Simulation summary

InSn3Bi [P21/m], (010) surface, 6.0 Å film by hybrid DFT (HSE06) => E_vac − E_F 3.9 eV